Computed values

Within r2SCAN+rVV10, P-3m1 Sb2Te(0001) on Pm-3m RbCaF3(100) is found to have a closest atomic contact across the interface of 3.41 Å and an interfacial dipole shift of 0.13 eV. a film of Fd-3m Si(110) on I-42d AgGaS2(110) was studied in HSE06 (remark: this method missed its lab check), where its valence band offset ΔE_v (positive if lower in AgGaS2) equals 1.08 eV and its conduction band offset ΔE_c (positive if lower in AgGaS2) equals -0.07 eV. Within r2SCAN with HSE06 band edges, crystalline Hf3MoN4 on amorphous Al2O3 (remark: a learned potential made the glass; doubtful) is found to have a Schottky barrier Φ_p of 3.33 eV. a film of Fd-3m Ge(100) on F-43m ZnTe(100) was studied in r2SCAN+rVV10, where its work per unit area to separate the interface into two free surfaces equals 0.97 J/m^2, its closest atomic contact across the interface equals 2.37 Å and its interfacial dipole shift equals 0.47 eV.